First-principles data

formula, symmetry, theory, density of states within about 0.2 eV of the Fermi level [states/eV per atom], mean Fermi velocity [10⁵ m/s]
Ni2CuIn, I-4m2, HSE06, 0.368, 7.932